First-principles data

crystal & system & functional & remark & core-level C 1s binding-energy shift (relative to C bonded to 2 H, N and C in gaseous SiMe3(NC4H8)) [eV] \\
\hline
a-SiO₂ (4.1 OH/nm²) & C atom (in a molecule with no bond to the surface; bonded to 2 H, N and C; one of 2 alike) of intact adsorbed trimethyl(pyrrolidino)silane, adsorbate coverage of 0.69 per nm² & PBEsol ΔSCF on r²SCAN+rVV10 geometries & not checked against measurements; one small patch, and a learned potential made the glass; the surface is metastable, as it has a lower form; at best metastable, as a reacted form is lower & 0.00 \\